Simulation summary

With r2SCAN+rVV10, we obtain for Tl2InAlTe4 (space group P4/nbm) a shear modulus of 16 GPa and a Young's modulus of 40 GPa.
With DFT-r2SCAN, we obtain for GdYCu2O4 (space group P-3m1) a shear modulus of 34 GPa and a Young's modulus of 94 GPa.